Within GW (G0W0 from PBE), C$_{2}$SiTi (space group #156) is found to have a theoretical band gap of 1.68 eV.